In5Se5Cl (P21/m) by r2SCAN+rVV10 -> density 5.74 g/cm³, energy above competing phases 16 meV/atom, cohesive energy 3.28 eV/atom
hexagonal CaAl2O4 by DFT-r2SCAN -> density 2.94 g/cm³, energy above competing phases 20 meV/atom, cohesive energy 6.25 eV/atom; vs measured: CaAl2O4 (monoclinic, P21/c): density 2.98 g/cm³ (298 K)
LaRhGa4 (Pmma, no. 51) by r2SCAN+rVV10 -> density 7.72 g/cm³, energy above competing phases 65 meV/atom, cohesive energy 4.38 eV/atom, states at Fermi level 0.26 per eV per atom
Dy2O2(SO4) (C2/c, no. 15) by r2SCAN+rVV10 -> density 7.23 g/cm³, energy above competing phases -86 meV/atom
AgCuZnGeTe4 (I-4, no. 82) by DFT-r2SCAN -> density 5.90 g/cm³, energy above competing phases 24 meV/atom, cohesive energy 2.86 eV/atom
Cs2PSe5 (P-1, no. 2) by r2SCAN+rVV10 -> density 4.15 g/cm³, energy above competing phases 1 meV/atom, cohesive energy 3.11 eV/atom
Ba5Bi3F (Pnma, no. 62) by r2SCAN+rVV10 -> density 6.17 g/cm³, energy above competing phases -42 meV/atom, cohesive energy 3.91 eV/atom
HgZnTeSe (R3m) by r2SCAN+rVV10 -> density 6.90 g/cm³, energy above competing phases 83 meV/atom, cohesive energy 2.32 eV/atom
Nd3AlTe6 (Cmc2_1, no. 36) by HSE06+D3 -> density 6.28 g/cm³, energy above competing phases 52 meV/atom
BaCdSbH (P4/nmm, no. 129) by r2SCAN+rVV10 -> density 6.19 g/cm³, energy above competing phases 45 meV/atom, cohesive energy 2.90 eV/atom
Y2SnTe4 (C2/m, no. 12) by r2SCAN+rVV10 -> density 5.46 g/cm³, energy above competing phases 55 meV/atom, cohesive energy 4.40 eV/atom
Co2FeAl (Fm-3m) by DFT-r2SCAN -> density 7.36 g/cm³, energy above competing phases -8 meV/atom, cohesive energy 4.82 eV/atom, states at Fermi level 0.23 per eV per atom
SrFe2(SeO3)4 (P2/m, no. 10) by r2SCAN+U -> density 4.26 g/cm³, energy above competing phases 5 meV/atom
Li2SO4 (P2_1/c, no. 14) by r2SCAN+rVV10 -> density 2.29 g/cm³, energy above competing phases 43 meV/atom, cohesive energy 4.56 eV/atom; vs measured: Li2SO4 (monoclinic, P21/c): density 2.22 g/cm³
Bi2(SeO3)3 (P2_1/c, no. 14) by DFT-r2SCAN -> density 6.07 g/cm³, energy above competing phases -50 meV/atom, cohesive energy 3.75 eV/atom
CdSnGeAsP (P1, no. 1) by DFT-r2SCAN -> density 5.22 g/cm³, energy above competing phases 45 meV/atom, cohesive energy 3.00 eV/atom